First-principles data

formula  space group  theory  theoretical band-gap energy [eV]
CaZnTeSe  R3m, #160  DFT-HSE06  2.39
wollastonite-type calcium metagermanate  -  DFT-HSE06  5.37